Calculations on amorphous In-Ga oxide (In:Ga = 2:1) with HISS (remark: a learned potential made the glass; larger cells give narrower gaps) yield a calculated gap with tail states of 3.40 eV.

With DD-PBE0 on r²SCAN+rVV10 cells, we obtain for fluorosilicate glass (SiOF) with 7% F (remark: the glass is a bond-switching model) a calculated gap with tail states of 10.86 eV.

Calculations on am-Si<sub>4</sub>O<sub>5</sub>N<sub>2</sub> with HSE06 on r²SCAN+rVV10 cells (remark: a learned potential made the glass) yield a calculated gap with tail states of 5.65 eV.

Calculations on amorphous Sn-Zn oxide (Sn:Zn = 1:1) with HISS (remark: a learned potential made the glass; not checked against measurements; larger cells give narrower gaps) yield a calculated gap with tail states of 3.26 eV.

With HSE06, we obtain for amorphous In-Ga-Zn oxide (In:Ga:Zn = 3:1:2) (remark: a learned potential made the glass; this method's gaps are too narrow, to judge by measurements; larger cells give narrower gaps) a calculated gap with tail states of 2.19 eV.

Calculations on amorphous InGaZnO4 with DD-RSH-CAM (Thomas-Fermi range) (remark: a learned potential made the glass; this method's gaps are too wide, to judge by measurements; larger cells give narrower gaps) yield a calculated gap with tail states of 4.22 eV.

Calculations on amorphous SiO2 of low density with HSE06 on r²SCAN+rVV10 cells (remark: the glass is a bond-switching model) yield a calculated gap with tail states of 7.53 eV.

Calculations on amorphous In-Ga-Zn-O (In:Ga:Zn = 5:1:3) with G0W0 from r²SCAN (remark: a learned potential made the glass; larger cells give narrower gaps) yield a calculated gap with tail states of 2.42 eV.

With G0W0 from r²SCAN, we obtain for amorphous In-Ga-Zn oxide (In:Ga:Zn = 4:1:1) (remark: a learned potential made the glass; larger cells give narrower gaps) a calculated gap with tail states of 2.52 eV.

With DD-RSH-CAM (Thomas-Fermi range), we obtain for amorphous In-Ga-Zn oxide (In:Ga:Zn = 2:1:3) (remark: a learned potential made the glass; this method's gaps are too wide, to judge by measurements; larger cells give narrower gaps) a calculated gap with tail states of 3.80 eV.

With G0W0 from r²SCAN, we obtain for a-InZnO_x (In:Zn = 2:1) (remark: a learned potential made the glass; larger cells give narrower gaps) a calculated gap with tail states of 2.17 eV.

Calculations on amorphous In2O3 with HISS (remark: a learned potential made the glass; larger cells give narrower gaps) yield a calculated gap with tail states of 2.92 eV.